First-principles data

According to r2SCAN ΔSCF on r2SCAN+rVV10 geometries, a surface Ta atom (bonded to 10 Ta, and to Cl of the adsorbate; level with the adsorbate-free surface's top heavy atom; one of 7 alike) beside reacted MoCl5 (split into Mo (on Ta) and 5 × Cl (on Ta)) on Ta(110) (clean surface) (adsorbed at an areal density of 0.81/nm²) (remark: its lab check passed, but had no case like this; other products may be lower) has a core-level Ta 4f7/2 binding energy (from the Fermi level, calibrated to one measured line) of 21.96 eV, a core-level Ta 4f7/2 binding-energy shift (relative to the substrate's own line) of 0.39 eV, an initial-state part of the Ta 4f7/2 shift (relative to the substrate's own line) of 0.50 eV and a final-state (screening) part of the Ta 4f7/2 shift (relative to the substrate's own line) of -0.11 eV. At the PBEsol ΔSCF on r2SCAN+rVV10 geometries level, a surface Ta atom (bonded to 5 N, and to C of the adsorbate; 0.5 Å below the adsorbate-free surface's top heavy atom; one of 2 alike) beside intact adsorbed C2H4 on distorted cubic TaN(100) without adsorbates (adsorbed at an areal density of 0.65/nm²) (remark: its lab check passed, but had no case like this; the thin slab distorts; the surface is metastable, as it has a lower form; the slab is probably too thin, so it may be 0.4 eV off; its calibration, in a metal, may not carry over) shows a core-level Ta 4f7/2 binding energy (from the Fermi level, calibrated to one measured line) of 23.45 eV.